Calculated properties

near-interface V_O–H defect in an a-HfO2/ML WS2 stack, in the amorphous HfO2, 1.1 Å away from interface 1 by r²SCAN+rVV10 (remark: one site in one model; one charge is only metastable; the passivant doesn't stay bonded at the defect; the same calculation in HSE06 missed its lab check) => ε(+2/+1) − E_VBM (monolayer WS2) -0.17 eV